Calculated properties

In3YSb2Te6 (Cm) by HSE06 hybrid DFT → me* 0.21 mₑ
Cs3RbCu2P2 (Pm) by vdW-DF2 → me* 0.27 mₑ
BiSeO (I4/mmm) by r2SCAN meta-GGA → me* 0.28 mₑ
half-Heusler BiRhZr by SCAN → me* 1.57 mₑ
BaSrH3Br (C2/m) by WC (remark: doubtful) → me* 0.51 mₑ
InGa2Al3P6 (P3m1) by DFT-LDA (remark: doubtful) → me* 0.19 mₑ
Pb3GeS4 (Amm2) by r2SCAN meta-GGA → me* 0.26 mₑ
ScSn2NbO6 (Amm2) by GGA-PBEsol (remark: doubtful) → me* 0.38 mₑ
CaHe2SnF6 (Fm-3m) by GGA-PBEsol → me* 0.94 mₑ
orthorhombic ordered Cs0.25Rb0.5K0.25H (Cmmm, #65) by HSE06 hybrid DFT → me* 0.50 mₑ
orthorhombic Na2RbP (Pmmn, #59) by AM05 (remark: doubtful: the gap is so narrow that the bands may be inverted) → me* 0.09 mₑ
Hg4BrCl5I2 (Fmm2) by r²SCAN+D3(BJ) → me* 0.25 mₑ
tetragonal Na4K4SOSe2 (I4mm, #107) by r2SCAN meta-GGA → me* 0.32 mₑ
rhombohedral ordered GeS0.2Se0.4Te0.4 (R3m, #160) by r2SCAN meta-GGA (remark: doubtful: the gap is so narrow that the bands may be inverted) → me* 0.24 mₑ
monoclinic AgCuRbFrTe2 (C2/m, #12) by GGA-PBEsol → me* 0.06 mₑ
monoclinic ordered Mg0.2Cd0.2Zn0.6S0.2Se0.8 (Cm, #8) by DFT-LDA → me* 0.11 mₑ
tetragonal Cd2AsBr (I-42d, #122) by PBEsol+D3 → me* 0.07 mₑ
monoclinic B2Al2NAs3 (C2, #5) by r2SCAN meta-GGA → me* 0.26 mₑ
orthorhombic ordered Ba0.25Ca0.75Te (Cmmm, #65) by r²SCAN+rVV10 (remark: doubtful) → me* 0.37 mₑ
rhombohedral Mn5Mg2STe6 (R3m, #160) by r2SCAN meta-GGA (remark: not the ground state; doubtful) → me* 3.36 mₑ
hexagonal BiAlNaH (P6_3mc, #186) by WC → me* 0.06 mₑ
cubic ScSrBaSbO6 (F-43m, #216) by vdW-DF3-opt1 → me* 0.58 mₑ
rhombohedral ordered Cd0.2Zn0.8Te (R3m, #160) by vdW-DF-cx → me* 0.07 mₑ
triclinic ordered Mo0.75W0.25O3 (P1, #1) by BEEF-vdW (remark: doubtful) → me* 0.93 mₑ
orthorhombic ordered BeMgS0.5Te1.5 (Pmm2, #25) by MS-PBEl → me* 0.38 mₑ
trigonal SnPAsO6 (P312, #149) by SOGGA → me* 0.40 mₑ
orthorhombic HgMg6O7 (Immm, #71) by r2SCAN meta-GGA → me* 0.47 mₑ
LiCa2NSe (P4/mmm) by GGA-PBEsol → me* 0.31 mₑ
Be2Cd4SeTe5 (P3m1) by GGA-PBEsol → me* 0.10 mₑ
monoclinic In2GaScS6 (Pm, #6) by DFT-LDA → me* 0.35 mₑ
Rb2InBiCl6 (R3) by r2SCAN meta-GGA → me* 0.91 mₑ
Ba2GaNbO6 (Fm-3m) by DFT-LDA (remark: doubtful) → me* 1.54 mₑ